DD-PBE0 on HSE06 geometries gives the C–F complex (C_{Si}–F_{C}) in 4H-silicon carbide (4H polytype, charge +2, spin 1/2, on the hexagonal site of Si and the quasi-cubic site of C, about Cs symmetry, nucleus: C with 1 C at 1.56 Å and 3 Si at 1.92 to 1.94 Å, 1.56 Å from the atom with the most spin, mean of 2 alike) an isotropic ¹³C hyperfine coupling a of -19.2 MHz, an axial ¹³C hyperfine coupling b (A∥ = a + 2b) of 1.92 MHz and a net spin on the atom (in its Voronoi cell) of 0.019 electrons. r2SCAN on HSE06 geometries gives Ag on C's site in C in Fd-3m (charge -2, spin 1/2, about Cs symmetry, nucleus: C with 4 C at 1.52 to 1.55 Å, 5.34 Å from the atom with the most spin, mean of 2 alike) (remark: in a test radical the isotropic part was over 25% off the all-electron value) an isotropic ¹³C hyperfine coupling a of 22.0 MHz and an axial ¹³C hyperfine coupling b (A∥ = a + 2b) of 1.73 MHz.